Simulation summary

r2SCAN+rVV10 predicts that the reaction I* + H* → HI(g) (recombinative desorption) at an adatom and the nearest rest atom (Si-I and Si-H) on otherwise clean Si(111)-2×2 with adatoms (1.54 nm² cell) (remark: not checked against measurements) has an energy change of reaction, final state = separated products of 2.73 eV.
rev-vdW-DF2 predicts that CH3CH2CH(ads) → CH3CH2C(ads) + H(ads) on the Rh(100) surface (remark: not checked against measurements) has a reaction energy with each species adsorbed separately of -0.78 eV.